## triclinic K2GeSe3 (P-1, No. 2), P atom occupying a Se lattice site (PSe) (site 1 of 3), sublattice concentration 1/18
DFT-HSE06 results
lattice constant a: 6.908 Å
lattice constant b: 7.541 Å
lattice constant c: 8.741 Å
mean distance from the doped site to its nearest neighbour: 2.240 Å
change in volume per atom: -0.207 %